Simulation summary

We ran PBEsol on NbP (I4_1md) (+1.5% (110) biaxial strain, out-of-plane dimension fixed) and found that its energy difference ΔE with respect to the unstrained lattice is 10.08 meV atom⁻¹ and its half-trace of the in-plane stress tensor (compression negative) is 6.978 GPa.
When La2Ti3AuSi4 (P-4m2) (constrained to the La2Mn3AuSi4 lattice) is calculated with PBE, the average DOS within approximately ±0.2 eV of the Fermi level is 0.797 states/eV per atom.